amorphous Si3N4 with 4.3 NH2 and 4.3 NH per nm², reaction N-H* + Ru(EtCp)2 → N-Ru(EtCp)* + EtCpH (Ru(EtCp)2 = bis(ethylcyclopentadienyl)ruthenium) at a full inhibitor layer of HCOOH (bound by HCOOH + NH2* → CHO2* + NH3; 4.3 per nm²), less one molecule per cell,, 1.16 nm² cell | optB88-vdW//r2SCAN+rVV10 (remark: not checked against measurements; an unconfirmed saddle; its edge-sharing tetrahedra may be unusually reactive; one patch of a glass that a learned potential made; the slab has a lower form) | TS energy relative to separated reactants 1.63 eV | ΔE_TS = E_TS(with inhibitor) − E_TS(without inhibitor), best site on each surface 0.33 eV
a-SiO2 with a surface OH coverage of 4.1 per nm², reaction [CH3O3S]* + Hf(NMe2)4 → NMe2* + [CH3O3S]Hf(NMe2)3 (Hf(NMe2)4 = tetrakis(dimethylamido)hafnium) at a full inhibitor layer of methanesulfonic acid (bound by MeSO3H + OH* → CH3SO3* + H2O; 3.4 per nm²), less one molecule per cell,, 1.45 nm² cell | optB88-vdW//r2SCAN+rVV10 (remark: not checked against measurements; a higher saddle may lie on the way; an unconfirmed saddle; one patch of a glass that a learned potential made; the slab has a lower form) | TS energy relative to separated reactants -0.70 eV | activation barrier from the adsorbed state 0.32 eV
bare W(110), reaction [C5H14NSi]* + Ta(NtBu)(NMe2)3 → NMe2* + [C5H14NSi]Ta(NtBu)(NMe2)2* (Ta(NtBu)(NMe2)3 = (tert-butylimido)tris(dimethylamido)tantalum) at a full inhibitor layer of (dimethylamino)trimethylsilane (bound by SiMe3(NMe2) → SiC5H14N* + ½ H2; 2.0 per nm²), 1.48 nm² cell | rev-vdW-DF2//r2SCAN+rVV10 (remark: not checked against measurements; from a constrained structure, not a true saddle) | TS energy relative to separated reactants 2.17 eV | activation barrier from the adsorbed state 2.80 eV
a-Al2O3 with a surface OH coverage of 7.2 per nm², reaction [C6H5O]* + MoO2Cl2 → Cl* + [C6H5O]MoO2Cl at a full inhibitor layer of phenol (bound by phenol + OH* → C6H5O* + H2O; 3.6 per nm²), less one molecule per cell,, 1.11 nm² cell | rev-vdW-DF2//r2SCAN+rVV10 (remark: not checked against measurements; one patch of a glass that a learned potential made; the slab has a lower form; the top may be a constrained point on the way into the layer) | TS energy relative to separated reactants 0.07 eV